Calculated properties

Cu<sub>3</sub>Ag<sub>2</sub> (space group P4/mmm), (100)-oriented surface, 9.7 Å thick / DFT-HSE06 / E<sub>vac</sub> − E<sub>F</sub>: 4.16 eV
BaLaNiRuO6 (space group I-4), (100) surface, 11.1 Å film / DFT-PBEsol / E<sub>vac</sub> − E<sub>F</sub>: 4.70 eV
ZrHf<sub>2</sub>N (space group Cmmm), (100)-oriented surface, 9.6 Å thick / DFT-r2SCAN / E<sub>vac</sub> − E<sub>F</sub>: 4.14 eV
CuNiNb<sub>6</sub> (space group I4/mmm), (100)-oriented surface, 11.6 Å thick / DFT-PBEsol / E<sub>vac</sub> − E<sub>F</sub>: 4.47 eV